Calculations on the point defect Cu_Si in 4H-carborundum (space group P6_3mc, #186) (4H structure, hexagonal Si lattice site, charge-neutral, spin moment 3 μB per defect, 1×10²⁰ defects per cm³, orientation-averaged) with r2SCAN + T-matrix and Boltzmann transport (remark: this method missed its lab check; leaves out scattering by the defect's spin or reorientation) yield a phonon thermal conductivity at 300 K with mean free paths limited to 20 nm by boundary scattering of 24.8 W/(m·K), a phonon thermal conductivity at 300 K with mean free paths limited to 100 nm by boundary scattering of 52.3 W/(m·K) and a phonon thermal conductivity at 300 K with mean free paths limited to 1000 nm by boundary scattering of 93.1 W/(m·K).